Calculated properties

We ran r²SCAN on a Zn atom (bonded to 4 O; 3.45 Å from the defect) at interstitial H (charge +1; as a hydroxyl; nearest metals Zn at 2.4 Å, In at 2.5 Å, Zn at 2.6 Å, Ga at 2.8 Å and Zn at 3.5 Å) in a-InGaZnO (In:Ga:Zn = 1:3:2) (remark: not checked against measurements; a learned potential made the glass; without the cell's charged background, about 0.2 eV higher per unit of positive charge; with the core hole its sign may differ) and found that its initial-state Zn 1s binding energy relative to the average for zinc in the defect-free film is -0.37 eV and its ΔEB(Zn 1s, initial state) with respect to the same site in the defect-free cell is 0.06 eV.
We ran HSE06 (partly with r2SCAN force constants) + T-matrix on Ge_Al in alpha-aluminium oxide (relaxed off-site Ge configuration, -3 charge state) (remark: not checked against measurements; the defect's scattering is probably a little low; a charged defect's resonance can depend on the cell's size) and found that its f_res,min from the phonon scattering phase shifts, sharp or broad resonance is 3.1 THz.
We ran HSE on C on O's site in HfO2 in Pca21 (on the O site with 4 Hf neighbours at a mean 2.18 Å, net spin 0 μB at charge +4 and 1 μB at charge +3, in a metastable form at charge +4) (remark: it has rearranged away from the named sites; such barriers missed their lab check, and real ones can be far lower) and found that its Marcus-theory energy barrier to electron capture, initial charge +4 is 0.76 eV, its classical hole capture barrier at charge +3 from the configuration coordinate diagram is 0.17 eV and its Marcus barrier for valence-band hole capture by the +3 charge state is 0.13 eV.
When randomly placed Zr atoms on Al sites in Al in Fm-3m (12.0 per 100 lattice sites) is calculated with r2SCAN on PBEsol geometries, the estimated relative weight of Al states in the Fermi-level PDOS is 49 % and the estimated relative weight of Zr states in the Fermi-level PDOS is 51 %.
When Se_O in ordered Hf0.5Zr0.5O2 in Cmmm, #65 (at the 4j Wyckoff position with 2 Hf and 1 Zr nearest neighbors at an average distance of 2.10 Å) is calculated with r2SCAN with HSE06 band edges (remark: the host's gap may be too narrow), the E(0/4+) - E_VBM is 2.02 eV and the E_CBM - E(0/4+) is 3.28 eV.
We ran transition-state theory on PBEsol on a lone Si ad-atom on W(211) (remark: the same calculation in r2SCAN+rVV10 missed its lab check on barriers) and found that its Γ_hop per path in the second easiest direction at 25 °C is 1.6e-19 s⁻¹, its Γ_hop per path in the second easiest direction at 100 °C is 3.5e-13 s⁻¹, its Γ_hop per path in the second easiest direction at 250 °C is 5.7e-06 s⁻¹ and its Γ_hop per path in the second easiest direction at 400 °C is 0.057 s⁻¹.
When the etch step ClF3(g) → ClF2 (on 3 La) + F (on 3 La), with the surface's La-O, La-O, La-O and O-O formed, and La-O parted (ClF3 breaking its Cl-F bond) on clean hexagonal La2O3(0001) (cell area 1.20 nm²) is calculated with HSE06-D3(BJ)//r2SCAN+rVV10, the calculated Eg of the thin slab before reaction, surface states included is 5.38 eV, the slab valence band maximum (VBM) including surface states, relative to vacuum, before reaction is -6.45 eV and the slab LUMO energy vs. vacuum before the reaction step is -1.07 eV.
When GaN(0001) with NH2 on three of every four top Ga atoms and NH3 on the fourth, with adsorbed W(CO)6 (adsorbed as the whole molecule, 0.95 per square nanometre) is calculated with r2SCAN+rVV10 (remark: the slab has an unscreened polarization field), the net QTAIM charge of the adsorbate is -0.03 e and the vacuum energy level shift on adsorption is 0.03 eV.
When atomic oxygen adsorbed on the Si-terminated (112) surface of tetragonal WSi2 with 16.9 preadsorbed silicon atoms per nm² (supercell area of 1.24 nm²) is calculated with RPBE//rev-vdW-DF2 (remark: the same calculation in rev-vdW-DF2 missed its lab check on clean surfaces; the surface itself rearranges; the layer rearranges into a lower form than its reference; the layer has a lower arrangement that the search missed), the formation energy w.r.t. H2O(g) + H2(g) is -1.29 eV.
We ran PBEsol on HSE06 geometries on Cr_Ga in zinc-blende gallium(III) arsenide in F-43m, #216 (charge -1, spin 2, about Cs symmetry, nucleus: Cr with 4 As at 2.48 to 2.51 Å, part of the defect and with the most spin) (remark: not checked against measurements; rough, as it's sensitive to the k-mesh) and found that its eQV_zz/h at the ⁵³Cr nucleus is 13.2 MHz.
When an In atom (bonded to 6 O; 3.45 Å from the defect) at interstitial H (charge +1; as a hydroxyl; nearest metals In at 2.6 Å, In at 2.6 Å, In at 2.6 Å, In at 2.8 Å and In at 3.4 Å) in amorphous indium zinc oxide with an atomic In:Zn ratio of 5:1 is calculated with r²SCAN (remark: such values missed their lab check, which had only other elements; a learned potential made the glass), the ¹¹⁵In NMR quadrupolar coupling parameter C_Q is 164 MHz and the EFG asymmetry parameter η is 0.64.
We ran PBEsol on HSE06 geometries on a Cl_O-Hf_Zr pair in monoclinic zirconium oxide (charge 0, spin 1/2, on the O site with 3 Zr at a mean 2.09 Å, about C1 symmetry, nucleus: Zr with 7 O at 2.06 to 2.29 Å, 5.58 Å from the atom with the most spin) (remark: not checked against measurements) and found that its ⁹¹Zr quadrupole coupling constant CQ is -25.5 MHz.